Simulation summary

1. V_O near the m-HfO2(001)/a-SiO2 interface, 0.5 Å from interface 2 in m-HfO2: HSE (remark: one site in one model; includes a wider rearrangement of the stack; this method missed its lab check) transition level above valence band of monoclinic HfO2 (+2/+1) 3.20 eV, transition level above valence band of monoclinic HfO2 (+1/0) 3.34 eV